TiSi (Cmmm)
functional: PBE
density of states N(E) averaged over approximately EF ± 0.2 eV: 0.558 states/eV per atom

WC-type TaAs
functional: rSCAN
density of states N(E) averaged over approximately EF ± 0.2 eV: 0.142 states/eV per atom

W3Ni (Pm-3m)
functional: PBE
density of states N(E) averaged over approximately EF ± 0.2 eV: 0.767 states/eV per atom
mean Fermi velocity ⟨vF⟩: 5.425 10⁵ m/s

Sr2HfLaO6 (#225)
functional: PW91
density of states N(E) averaged over approximately EF ± 0.2 eV: 0.706 states/eV per atom

TaNbCN (#156), +2.4% uniaxial strain along [0001]
functional: PBEsol
density of states N(E) averaged over approximately EF ± 0.2 eV: 0.527 states/eV per atom
mean Fermi velocity ⟨vF⟩: 3.733 10⁵ m/s
energy relative to the unstrained structure: 14.65 meV/atom
uniaxial stress (tension positive): 17.76 GPa

In3AlSb3As (Pmmm)
functional: PBE
density of states N(E) averaged over approximately EF ± 0.2 eV: 0.513 states/eV per atom

Ir3Rh (#12), +3.38% shear strain between [100] and [010]
functional: r2SCAN
density of states N(E) averaged over approximately EF ± 0.2 eV: 0.929 states/eV per atom

VS2, freestanding sheet
functional: PBEsol
density of states N(E) averaged over approximately EF ± 0.2 eV: 0.339 states/eV per atom
spin polarisation of the electronic states near the Fermi level: -14.16 %
maximum local spin moment: 0.784 μB

TaAlCSi (#160)
functional: PBEsol
density of states N(E) averaged over approximately EF ± 0.2 eV: 0.269 states/eV per atom
mean Fermi velocity ⟨vF⟩: 6.312 10⁵ m/s

SrZn2Ge2 (I4/mmm), at 0.5 GPa
functional: r²SCAN+D3(BJ)
density of states N(E) averaged over approximately EF ± 0.2 eV: 0.186 states/eV per atom

Li2InPb (#225), +1% biaxial strain in the (001) plane
functional: r2SCAN
remark: doubtful: the k-mesh, or the interpolation on it, may be too coarse
density of states N(E) averaged over approximately EF ± 0.2 eV: 0.299 states/eV per atom
mean Fermi velocity ⟨vF⟩: 12.15 10⁵ m/s

CuIn3 (#194)
functional: PBE
density of states N(E) averaged over approximately EF ± 0.2 eV: 0.380 states/eV per atom

HfZrTi2N4 (#8), -1.5% uniaxial strain along [010]
functional: PBEsol
density of states N(E) averaged over approximately EF ± 0.2 eV: 0.386 states/eV per atom
energy relative to the unstrained structure: 3.142 meV/atom
uniaxial stress (tension positive): -6.247 GPa

Ba2VTaO6 (P4/mmm)
functional: PBE
density of states N(E) averaged over approximately EF ± 0.2 eV: 0.269 states/eV per atom
spin polarisation of the electronic states near the Fermi level: 68.05 %
maximum local spin moment: 1.479 μB

B35 FeGe, +2.4% shear strain between [0001] and [1-100]
functional: WC
density of states N(E) averaged over approximately EF ± 0.2 eV: 0.752 states/eV per atom
spin polarisation of the electronic states near the Fermi level: -55.68 %
maximum local spin moment: 1.349 μB
observed: unstrained FeGe (hexagonal, P6/mmm): ordered moment 1.67 μB (for Fe, 4.2 K)

GaBAsSb (Pmm2)
functional: r²SCAN+rVV10
density of states N(E) averaged over approximately EF ± 0.2 eV: 0.029 states/eV per atom

CoNi2Si6 (#71), -1% uniaxial strain along [010]
functional: LDA
density of states N(E) averaged over approximately EF ± 0.2 eV: 0.156 states/eV per atom

PtNiGeSi (#4), -2.25% uniaxial strain along [100]
functional: LDA
density of states N(E) averaged over approximately EF ± 0.2 eV: 0.413 states/eV per atom
energy relative to the unstrained structure: 2.549 meV/atom
uniaxial stress (tension positive): -2.425 GPa

TiTaRuCo (P4mm), +3% biaxial strain in the (110) plane, other dimensions held
functional: PBE
density of states N(E) averaged over approximately EF ± 0.2 eV: 0.663 states/eV per atom
spin polarisation of the electronic states near the Fermi level: 37.36 %
maximum local spin moment: 1.390 μB
energy relative to the unstrained structure: 33.99 meV/atom
average in-plane stress (tensile positive): 11.88 GPa

NaAuH2O2 (#6), at 12 GPa
functional: PBE
remark: doubtful: the cell's symmetry or starting geometry may have kept it from a lower structure
density of states N(E) averaged over approximately EF ± 0.2 eV: 0.089 states/eV per atom

BaSrRu2O6 (#38)
functional: PBEsol
density of states N(E) averaged over approximately EF ± 0.2 eV: 0.656 states/eV per atom
maximum local spin moment: 0.000 μB

TaW2S3Se3, freestanding sheet
functional: RPBE
density of states N(E) averaged over approximately EF ± 0.2 eV: 0.363 states/eV per atom

orthorhombic WP, at 12 GPa
functional: PBE
density of states N(E) averaged over approximately EF ± 0.2 eV: 0.396 states/eV per atom

IrPdSi2 (Pmc21)
functional: PBEsol
density of states N(E) averaged over approximately EF ± 0.2 eV: 0.203 states/eV per atom